* S on a Ni site at the Σ5 (310)[001] symmetric tilt grain boundary of CaF2-type NiSi$_2$, substitutional at a Ni site 2.0 Å from the GB plane, one solute per 0.92 nm²: DFT (r2SCAN) (remark: not checked against measurements; the solute relaxes over 1 Å off that site) segregation energy E$_{seg}$ (zero: solute substituting in bulk NiSi$_2$, negative: bound) -0.68 eV